Calculations on ScSrS2 in R-3m (on the lattice of CaScS2) with SCAN yield a N(E) within ~0.2 eV of E_F of 0.388 states/eV per atom and an average v_F of 5.638 10⁵ m/s.